Within r2SCAN+rVV10, non-polar orthorhombic (Pbcn) HfO2 with Gd on 6.25% of the cation sites and Nb on 6.25% of the cation sites (stress-free, one quasi-random Hf28Gd2Nb2O64 cell) (remark: not checked against measurements) is found to have a shortest cell edge in the pseudocubic setting of 4.936 angstrom, an intermediate axis length of the pseudocubic unit cell of 5.204 angstrom and a max(apc, bpc, cpc) of 5.704 angstrom.

P42/nmc HfO2 with 6.25 cation% Ce layered plane by plane into adjacent cation planes normal to the polar phase's c-axis (stress-free, Hf30Ce2O64 cell) was studied in DFT-PBEsol, where its shortest cell edge in the pseudocubic setting equals 5.068 angstrom, its intermediate axis length of the pseudocubic unit cell equals 5.070 angstrom and its max(apc, bpc, cpc) equals 5.183 angstrom.

monoclinic (P21/c) Hf0.5Zr0.5O2 with Gd on 12.5% of the cation sites, Ti on 6.25% of the cation sites and compensating vacancies on 3.12% of the O sites (stress-free, one quasi-random Hf13Zr13Gd4Ti2O62 cell) was studied in DFT (r2SCAN) (remark: not checked against measurements), where its shortest cell edge in the pseudocubic setting equals 5.185 angstrom, its intermediate axis length of the pseudocubic unit cell equals 5.236 angstrom and its max(apc, bpc, cpc) equals 5.315 angstrom.

Within DFT-PBEsol, HfO2 with the monoclinic P21/c structure, Fe acceptors on 12.5% of the cation sublattice, O-site vacancies (3.12%) providing charge compensation (stress-free, one quasi-random Hf28Fe4O62 cell) (remark: not checked against measurements) is found to have a shortest cell edge in the pseudocubic setting of 5.091 angstrom, an intermediate axis length of the pseudocubic unit cell of 5.142 angstrom and a max(apc, bpc, cpc) of 5.275 angstrom.

P21/c Hf0.5Zr0.5O2 with 18.8% of the cations replaced by Ti (stress-free, one quasi-random Hf13Zr13Ti6O64 cell) was studied in DFT-PBEsol (remark: not checked against measurements), where its shortest cell edge in the pseudocubic setting equals 5.057 angstrom, its intermediate axis length of the pseudocubic unit cell equals 5.137 angstrom and its max(apc, bpc, cpc) equals 5.255 angstrom.

orthorhombic antipolar ZrO2 (space group No. 61, Pbca) containing gadolinium on 3.12% and tantalum on 3.12% of its cation sites (stress-free, one quasi-random Zr30GdTaO64 cell) was studied in DFT (r2SCAN) (remark: not checked against measurements), where its shortest cell edge in the pseudocubic setting equals 5.052 angstrom, its intermediate axis length of the pseudocubic unit cell equals 5.104 angstrom and its max(apc, bpc, cpc) equals 5.273 angstrom.

Y,Ce-codoped m-ZrO2 (P21/c), 12.5% Y and 6.25% Ce per cation site, compensating V_O on 3.12% of O sites (stress-free, one quasi-random Zr26Y4Ce2O62 cell) was studied in hybrid DFT (HSE06) (remark: not checked against measurements), where its shortest cell edge in the pseudocubic setting equals 5.223 angstrom, its intermediate axis length of the pseudocubic unit cell equals 5.225 angstrom and its max(apc, bpc, cpc) equals 5.382 angstrom.

Within DFT (r2SCAN), Hf0.5Zr0.5O2 with the monoclinic P21/c structure, Al acceptors on 6.25% of the cation sublattice, O-site vacancies (1.56%) providing charge compensation (clamped to the polar phase's (001) plane at +2% biaxial strain, in its own lowest orientation, one quasi-random Hf15Zr15Al2O63 cell) (remark: not checked against measurements) is found to have a shortest cell edge in the pseudocubic setting of 5.131 angstrom, an intermediate axis length of the pseudocubic unit cell of 5.132 angstrom and a max(apc, bpc, cpc) of 5.366 angstrom.

Within hybrid DFT (HSE06), monoclinic Hf0.5Zr0.5O2, space group P21/c, with Y on 12.5% and W on 6.25% of cation sites (stress-free, one quasi-random Hf13Zr13Y4W2O64 cell) (remark: not checked against measurements) is found to have a shortest cell edge in the pseudocubic setting of 5.168 angstrom, an intermediate axis length of the pseudocubic unit cell of 5.200 angstrom and a max(apc, bpc, cpc) of 5.344 angstrom.

Within r2SCAN+rVV10, P21/c HfO2 with 6.25% of the cations replaced by Ti (clamped to the polar phase's (111) plane at -3% biaxial strain, in its own lowest orientation, one quasi-random Hf30Ti2O64 cell) (remark: not checked against measurements; the monoclinic phase is strongly distorted) is found to have a shortest cell edge in the pseudocubic setting of 4.996 angstrom, an intermediate axis length of the pseudocubic unit cell of 5.111 angstrom and a max(apc, bpc, cpc) of 5.315 angstrom.

the tetragonal (P42/nmc) phase of Hf0.5Zr0.5O2 doped with La on 6.25% of cation sites, with 1.56% of the O sites vacant for charge compensation (clamped to the polar phase's (111) plane at -1% biaxial strain, in its own lowest orientation, one quasi-random Hf15Zr15La2O63 cell) was studied in r2SCAN+rVV10 (remark: not checked against measurements; the tetragonal cell is distorted, and is tetragonal only on average), where its shortest cell edge in the pseudocubic setting equals 5.104 angstrom, its intermediate axis length of the pseudocubic unit cell equals 5.115 angstrom and its max(apc, bpc, cpc) equals 5.232 angstrom.

antipolar orthorhombic (Pbca) HfO2 with Ba on 3.12% of the cation sites and compensating vacancies on 1.56% of the O sites (clamped to the polar phase's (001) plane at +2% biaxial strain, in its own lowest orientation, one quasi-random Hf31BaO63 cell) was studied in DFT (r2SCAN) (remark: not checked against measurements), where its shortest cell edge in the pseudocubic setting equals 4.949 angstrom, its intermediate axis length of the pseudocubic unit cell equals 5.134 angstrom and its max(apc, bpc, cpc) equals 5.375 angstrom.

HfO2 with the monoclinic P21/c structure, Ca acceptors on 6.25% of the cation sublattice, O-site vacancies (3.12%) providing charge compensation (stress-free, one quasi-random Hf30Ca2O62 cell) was studied in DFT-PBEsol (remark: not checked against measurements), where its shortest cell edge in the pseudocubic setting equals 5.123 angstrom, its intermediate axis length of the pseudocubic unit cell equals 5.174 angstrom and its max(apc, bpc, cpc) equals 5.296 angstrom.

Within DFT-PBEsol, the tetragonal (P42/nmc) phase of ZrO2 doped with Y on 6.25% of cation sites, with 1.56% of the O sites vacant for charge compensation (clamped to the polar phase's (111) plane at +2% biaxial strain, in its own lowest orientation, one quasi-random Zr30Y2O63 cell) (remark: not checked against measurements; the tetragonal cell is distorted, and is tetragonal only on average) is found to have a shortest cell edge in the pseudocubic setting of 5.114 angstrom, an intermediate axis length of the pseudocubic unit cell of 5.132 angstrom and a max(apc, bpc, cpc) of 5.222 angstrom.

Within DFT-PBEsol, Gd-substituted polar orthorhombic Hf0.5Zr0.5O2 with Gd on 6.25% of cation sites and 1.56% of the O sites vacant to compensate it (clamped to the polar phase's (001) plane at -3% biaxial strain, in its own lowest orientation, one quasi-random Hf15Zr15Gd2O63 cell) (remark: not checked against measurements) is found to have a shortest cell edge in the pseudocubic setting of 4.901 angstrom, an intermediate axis length of the pseudocubic unit cell of 5.101 angstrom and a max(apc, bpc, cpc) of 5.321 angstrom.

monoclinic (P21/c) ZrO2 (clamped to the polar phase's (101) plane at +1% biaxial strain, in its own lowest orientation) was studied in DFT-PBEsol (remark: not checked against measurements), where its shortest cell edge in the pseudocubic setting equals 5.039 angstrom, its intermediate axis length of the pseudocubic unit cell equals 5.101 angstrom and its max(apc, bpc, cpc) equals 5.317 angstrom.